Formula, Symmetry, System, Theory, Remark, Result
ordered TiTa0.5Nb0.5O4, Pm, -, PBE, doubtful: it includes the strain energy of another functional's geometry, ΔH_mix relative to TiNbO4 (Pmn21) and TiTaO4 (Pmn21) -2.689 meV atom⁻¹
ordered InSe0.75S0.25, P3m1, "neutral selenium-on-indium antisite (Se_In) (site 3 of 4), 32-atom cell, from the pure elements", PBE+D3(BJ), -, ΔEf 2.25 eV
MgSnN2, P3m1, "(11-20) surface, 8.6 Å film", vdW-DF2, doubtful: it includes the strain energy of another functional's geometry, γ_surf 1.29 J/m^2
MoNbSSe3, P3m1, "phosphorus-for-sulfur substitution (P_S) (next to 3 Nb), 1 in 6", PBE+D3(BJ), -, energy of substitution 1.96 eV
W2TaN3, R32, "bismuth-for-tantalum substitution (Bi_Ta), under +2% of biaxial strain in the (0001) plane, 1 in 4", rev-vdW-DF2, -, DOS near EF (about ±0.4 eV) 0.436 states/eV per atom
MnPtSb, F-43m, "(110) surface, 11.0 Å film", PBEsol, -, work function Φ 4.45 eV
3R-MoSSe, R3m, "atomically thin sheet, 3 layers", PBE+D3(BJ), -, cleavage energy 0.63 J/m^2
ordered KTa0.5Nb0.5O3, P4/mmm, "neutral potassium self-interstitial (K_i), 30-atom cell, from the pure elements", PBEsol, doubtful: it includes the strain energy of another functional's geometry, ΔEf 4.30 eV
B19 WIr, Pmma, "(001) surface, 14.6 Å film", PBE, -, γ_surf 2.48 J/m^2
CdSiCTe, R3m, -, PBEsol, -, DOS near EF (about ±0.4 eV) 0.205 states/eV per atom
NiSnSb2, R3m, "(11-20) surface, 8.3 Å film", LDA, -, γ_surf 0.22 J/m^2
6R-CaSi2, R-3m, "Sn substituting for Si (site 1 of 2), 1 in 16", LDA, doubtful: it includes the strain energy of another functional's geometry, energy of substitution 0.60 eV